First-principles data

We ran TASK on an O DB with two Hf back bonds near the amorphous HfO2/monolayer WS2 interface (depth in a-HfO2 = 1.2 Å, relative to interface 1) (remark: one site in one model; one charge is only metastable; the glass itself may hold the carrier; the same calculation in HSE06 missed its lab check) and found that its transition level above valence band of monolayer WS2 (+1/0) is -0.42 eV, its transition level above valence band of monolayer WS2 (+1/-1) is -0.53 eV and its transition level above valence band of monolayer WS2 (0/-1) is -0.63 eV.